Q: What does r2SCAN meta-GGA give for α-Ta2C (at 300 K)?
A: The median speed (heat carriers along the best direction) is 1.5 km/s and the median lifetime (heat carriers along the best direction) is 110 ps.

Task: estimate the r2SCAN meta-GGA result for kotulskite (PdTe).
Answer: phonon energy below which half of the resistivity at 77 K lies 9.0 meV

Q: What does r2SCAN meta-GGA give for BiRhSe [P213]?
A: The strongest Raman line is 189 cm-1, the strongest Raman line percent of area is 48, the strongest Raman line efficiency is 84000 ×10⁻⁹ per cm per sr, the total Raman efficiency is 170000 ×10⁻⁹ per cm per sr and the mean electronic permittivity is 27.06.

Q: What does r2SCAN meta-GGA give for LiRb2AsO4 [Cmc21, No. 36]?
A: The elastic constant (C44) is 11.0 GPa, the elastic constant (C55) is 7.9 GPa and the elastic constant (C66) is 8.2 GPa.